Simulation summary

With r2SCAN+rVV10, we obtain for KCeSe4 (space group P4/nbm, no. 125) (T = 300 K) a median speed (heat carriers along the best direction) of 1.6 km/s and a median lifetime (heat carriers along the best direction) of 7.7 ps.
With r2SCAN, we obtain for CaY2O4 (space group Pnma, no. 62) (T = 300 K) a median speed (heat carriers along the worst direction) of 2.4 km/s and a median lifetime (heat carriers along the worst direction) of 8.7 ps.
Calculations on AuInS2 (space group P6_3/mmc, no. 194) (T = 600 K) with r2SCAN yield a median speed (heat carriers along the worst direction) of 1.4 km/s and a median lifetime (heat carriers along the worst direction) of 18 ps.
Calculations on AgCrTeF2 (space group P4/mmm, no. 123) (T = 300 K) with r2SCAN yield a median speed (heat carriers along the worst direction) of 1.5 km/s and a median lifetime (heat carriers along the worst direction) of 17 ps.
With r2SCAN+rVV10, we obtain for Ba2ZrTe2S2 (space group I4/mmm, no. 139) (T = 300 K) a median speed (heat carriers along the best direction) of 1.9 km/s and a median lifetime (heat carriers along the best direction) of 5.9 ps.
Calculations on BaPt2S4 (space group P2_1/m, no. 11) (T = 600 K) with r2SCAN yield a median speed (heat carriers along the worst direction) of 1.3 km/s and a median lifetime (heat carriers along the worst direction) of 14 ps.
With r2SCAN+rVV10, we obtain for GaS (space group C2/m, no. 12) (T = 600 K) a median speed (heat carriers along the worst direction) of 1.0 km/s and a median lifetime (heat carriers along the worst direction) of 19 ps.
Calculations on SmCrS3 (space group Pnma, no. 62) (T = 600 K) with r2SCAN yield a median speed (heat carriers along the best direction) of 2.0 km/s and a median lifetime (heat carriers along the best direction) of 2.9 ps.
Calculations on ordered Mg0.5Hg0.5Se (space group Cm, no. 8) (T = 300 K) with r2SCAN+rVV10 yield a median speed (heat carriers along the best direction) of 1.8 km/s and a median lifetime (heat carriers along the best direction) of 4.1 ps.
With r2SCAN+rVV10, we obtain for AuSbSe (space group Cm, no. 8) (T = 300 K) a median speed (heat carriers along the worst direction) of 0.76 km/s and a median lifetime (heat carriers along the worst direction) of 14 ps.
Calculations on Na2GeTeO6 (space group P-31c, no. 163) (T = 600 K) with r2SCAN yield a median speed (heat carriers along the best direction) of 2.7 km/s and a median lifetime (heat carriers along the best direction) of 3.5 ps.
Calculations on MgTiN2 (space group Pnma, no. 62) (T = 600 K) with r2SCAN yield a median speed (heat carriers along the best direction) of 4.8 km/s and a median lifetime (heat carriers along the best direction) of 4.3 ps.
Calculations on Ba2Cu2HfS5 (space group C2/m) (at 300 K) with r2SCAN yield a median speed (heat carriers along the worst direction) of 1.4 km/s and a median lifetime (heat carriers along the worst direction) of 12 ps.
With r2SCAN+U, we obtain for monoclinic CuMnO2 (T = 300 K) a median speed (heat carriers along the best direction) of 3.6 km/s and a median lifetime (heat carriers along the best direction) of 30 ps.
Calculations on CsFe(SO4)2 (space group P-3) (at 300 K) with r2SCAN+U yield a median speed (heat carriers along the worst direction) of 1.5 km/s and a median lifetime (heat carriers along the worst direction) of 4.7 ps.
With r2SCAN, we obtain for MoPt2-type VPt2 (T = 600 K) a median speed (heat carriers along the worst direction) of 1.7 km/s and a median lifetime (heat carriers along the worst direction) of 5.5 ps.